DFT results

H adsorbed on free-standing monolayer 1T-SnS2 by HSE06 hybrid DFT (remark: not checked against measurements) -> uncharged-defect formation energy (μ from H2 gas) 0.93 eV
monocation [Ba(C2H4NO2)(H2O)8]⁺ in water solution, distorted tricapped trigonal prismatic, singlet, ligand bound by 1 carboxyl O; ligand, in any protonation state: glycinate by ωB97M-V/SMD//B3LYP-D4 with no outer waters -> HOMO level -9.782 eV, E_LUMO (possibly a diffuse state) 0.278 eV, ΔE_solv (continuum model) -351.7 kJ/mol, μ about the COM 16.23 D